Simulation summary

- a-Mg2Y2O5 on top of GaN: r2SCAN with hybrid band edges (remark: a learned potential made the glass; this method failed a lab check: barrier for electrons) electron barrier 1.23 eV
- film of Pd3S(001) [Cmcm] on ZnSiN2(010) [Pna21]: r2SCAN+rVV10 with HSE06 band edges (remark: this method failed a lab check: a barrier's change between two metals on one substrate) electron barrier 2.74 eV, hole barrier 2.14 eV
- Fm-3m Au(100) on I4/m Ga2Te5(121): r2SCAN+rVV10 with HSE06 band edges (remark: this method failed a lab check: a barrier's change between two metals on one substrate) electron barrier 0.738 eV, hole barrier 0.758 eV
- Zr(0001)/1L-ZrNCl junction: r2SCAN+rVV10 with HSE06 band edges (remark: the sheet didn't stay whole; this method failed a lab check: a barrier's change between two contacts, against spectra) electron barrier -0.303 eV, hole barrier 3.18 eV
- film of LaB6(111) [Pm-3m] on Si(111) [Fd-3m]: r2SCAN+rVV10 with HSE06 band edges (remark: this method failed a lab check: a barrier's change between two metals on one substrate) electron barrier 0.497 eV, hole barrier 0.619 eV
- TaS2/1L-α-In2Se3 (tetrahedral In down) junction: r2SCAN+rVV10 with HSE06 band edges (remark: this method failed a lab check: a barrier's change between two contacts, against spectra) electron barrier 1.34 eV, hole barrier 0.202 eV
- Fm-3m Al(100) on Fm-3m RbCl(100): r2SCAN+rVV10 with HSE06 band edges (remark: this method failed a lab check: a barrier's change between two metals on one substrate) electron barrier 2.60 eV, hole barrier 3.69 eV
- film of Mo(110) [Im-3m] on Cu2ZnGeSe4(001) [I-42m]: r2SCAN+rVV10 with HSE06 band edges (remark: this method failed a lab check: a barrier's change between two metals on one substrate) electron barrier 0.413 eV, hole barrier 0.383 eV
- P63/mmc Ti2AlN(0001) on P63/mmc BN(0001): r2SCAN+rVV10 with HSE06 band edges (remark: this method failed a lab check: a barrier's change between two metals on one substrate) electron barrier 1.82 eV, hole barrier 3.70 eV
- film of NiTe2(0001) [P-3m1] on ZnS(110) [F-43m], coincidence cell 3: r2SCAN+rVV10 with HSE06 band edges (remark: this method failed a lab check: a barrier's change between two metals on one substrate) electron barrier 1.49 eV, hole barrier 1.91 eV
- Hf3Si2 on ZnTe(110): r2SCAN with HSE06 band edges (remark: this method failed a lab check: a barrier's change between two contacts on one III–V crystal; this method failed a lab check: a barrier's change between two nitrides or other such compounds on Si or Ge) electron barrier 0.903 eV, hole barrier 1.06 eV
- C2/c Pd5B2(201) on R-3m B(10-11), fit 2: r2SCAN+rVV10 with HSE06 band edges (remark: this method failed a lab check: a barrier's change between two metals on one substrate) electron barrier 1.71 eV, hole barrier 0.341 eV